| formula | space group | system | functional | remark | result |
|---|---|---|---|---|---|
| Ag(allyl)(g) + e⁻ → Ag(g) + allyl⁻(g) | - | - | ωB97M-V//ωB97X-D3(BJ) | not checked against measurements | 0 K thermochemical threshold energy 0.77 eV |
| hydroxylated monoclinic ZrO$_2$(-111) facet bearing 4.5 bridging OH groups per square nanometer | - | reaction O-H* + MoOCl4 → O-MoOCl3* + HCl, 1.33 nm² periodic slab, gas held at 10 Pa | transition-state theory on ωB97M-V//r2SCAN+rVV10 | r2SCAN+rVV10 missed its lab check on sticking probabilities; a lower path may exist; includes a rearrangement of the surface | activation energy for reaction out of the adsorbed state from the Arrhenius equation at 250 °C 0.56 eV; log10 of the forward rate constant from the adsorbed state (s⁻¹) at 250 °C 7.5 |
| zincite (zinc oxide) | - | $\mathrm{Li_{i}}$ diffusion, path: the lowest for long-range travel along one line, charge +1 | r2SCAN meta-GGA | a rival form or path lies close; not checked against measurements | migration energy E$_m$ at ΔV/V$_0$ = -1.5% (hydrostatic) 0.636 eV; migration energy E$_m$ at ΔV/V$_0$ = +1.5% (hydrostatic) 0.604 eV; activation energy for migration under -2% biaxial strain in the (001) plane 0.720 eV; activation energy for migration under +2% biaxial strain in the (001) plane 0.520 eV; migration energy at -1% strain under uniaxial stress along [100] 0.633 eV; migration energy at +1% strain under uniaxial stress along [100] 0.606 eV |
| polar o-Hf$_{0.5}$Zr$_{0.5}$O$_2$ with 6.25% of the cations replaced by Be and 3.12% of the O sites left vacant as compensation | - | σ = 0, single SQS configuration, Hf$_{15}$Zr$_{15}$Be$_2$O$_{62}$ | r2SCAN+rVV10 | not checked against measurements | bulk modulus K (VRH) 205 GPa; shear modulus (Voigt–Reuss–Hill average) 93 GPa |
| bixbyite In2O3 | Ia-3 | - | DFT (PBEsol) | - | shortest O–In interatomic distance 2.14 angstrom; O–In stretching force constant for the nearest In atom 5.8 eV/Å²; 2nd shortest O-In interatomic distance around O 2.19 angstrom; O–In stretching force constant for the 2nd nearest In atom 4.2 eV/Å²; separation between oxygen and its 3rd closest neighbouring indium atom 2.21 angstrom; k$_{stretch}$(O–In) for the 3rd nearest In 3.5 eV/Å² |
| gas-phase ion-pair formation e⁻ + CF3CH=CHF → CF3CHCF⁺ (rearranged) + H⁻ + e⁻ | - | parent molecule: (E)-1,3,3,3-tetrafluoropropene | CCSD(T)//ωB97X-D3(BJ) | not checked against measurements | 0 K thermochemical threshold energy 11.23 eV |
| rutile-phase TiO$_2$ containing 2 Al in place of Ti and 1 vacant O site per 16 formula units | - | most stable configuration found, (100)-oriented film, +2% in-plane biaxial strain, P1 symmetry, axes of the ideal rutile cell, monodomain at 0 K and fixed strain | DFT-LDA | the same calculation in r2SCAN+rVV10 missed its lab check; the rutile cell can't hold a distortion that may lower it; the cell is polar, so this may be a frozen ferroelectric's response; undoped rutile TiO2 comes out much too soft | large-signal out-of-plane permittivity over ±1 MV/cm 75.6; induced OOP polarization at 1 MV/cm (dielectrically stiffer sense) 6.47 μC/cm2; out-of-plane W$_{st}$ at 1 MV/cm (stiffer field polarity) 3.21 J/cm³ |
| dissociative electron attachment to gas-phase TaCl$_4$(O$_2$CH) producing TaCl$_4$⁻ and O$_2$CH | - | - | r2SCAN-D4//ωB97X-D3(BJ) | not checked against measurements; a ground state's spin is unsure | 0 K thermochemical threshold energy 2.38 eV |
| aqueous cleavage of the Ti-N bond of Ti(NH2)3-NHTi(NH2)3 (a cluster model of a nitrogen-rich nitride of Ti) by H2O2 (keeping its O-O bond) | - | 3 additional explicit waters, etchant concentration 1 mol/L, via initial coordination of the entering group to the metal | ωB97M-V/C-PCM//B3LYP-D4 | this method missed its lab check; another path, with a much lower barrier, may be taken instead; the metal has fewer neighbors than in many solids, so may react far more easily than its film; the metal may hold too few waters; ωB97M-V's barriers on metals are below measured ones; forms with a further bridge, which can be much lower, were left out | ΔG‡(25 °C, largest rise from reactants or any earlier minimum) 38.4 kJ mol⁻¹; log₁₀(k$_{TST}$/s⁻¹) per bond (25 °C, [etchant] = 1 M) 6.1 |
| Si(100)-(2×1) fully terminated by H–Si–Si–OH dimers, all oriented the same way along the row | - | reaction O-H* + AlCl3 → O-AlCl2* + HCl (first ligand exchange), simulation cell of area 1.18 nm² | r2SCAN+rVV10 | not checked against measurements | adsorption energy prior to reaction (negative values indicate binding) -2.03 eV; reaction energy after byproduct desorption, relative to the separated reactants -1.10 eV; reaction energy from isolated reactants to adsorbed products (before desorption) -1.63 eV; ΔE$_{des}$ (gaseous product) 0.52 eV |
| a-In-Ga-O (cation ratio In:Ga = 1:5) | - | Ga atom (bonded to 4 O and 1 H; to 5 O without the defect; 2.09 Å from the defect) at an O vacancy holding one H (charge +1; as H on metal; the missing O was bonded to 3 Ga; nearest metals Ga at 1.8 Å, Ga at 2.2 Å, Ga at 2.3 Å, Ga at 2.8 Å and Ga at 3.4 Å) | LAK on r2SCAN geometries | such values missed their lab check; a learned potential made the glass | NQCC C_Q for Ga-71 -22.6 MHz |
| (0001)-cut slab of B4 (wurtzite, P63mc) AlN with 6 cationic layers and vacuum on both sides | - | 2×2 supercell, 4 OH⁻ adsorbed on the positive surface and as many H⁺ on the negative surface per 33 Å² cell | r2SCAN+rVV10 | not checked against measurements | effective coordination number in cation layer 1, counted from the positively polarized surface 5.3; effective coordination number in cation layer 2, counted from the positively polarized surface 3.9; effective coordination number in cation layer 3, counted from the positively polarized surface 4.0; effective coordination number in cation layer 4, counted from the positively polarized surface 4.0; effective coordination number in cation layer 5, counted from the positively polarized surface 4.0; effective coordination number in cation layer 6, counted from the positively polarized surface 4.0 |